{"compound": "griceite (FLi)", "measured": "formation enthalpy = -612 kJ/mol (standard enthalpy)", "method": "PBEsol", "heat of formation [eV atom⁻¹]": -2.96}
{"compound": "ordered Sc0.6In0.4N", "space_group": "I4/mmm, no. 139", "system": "(001) biaxial strain, ε∥ = +1.5%, ε⊥ = 0", "method": "PBE", "energy relative to the unstrained structure [meV/atom]": 6.900, "mean biaxial stress (tension positive) [GPa]": 5.821}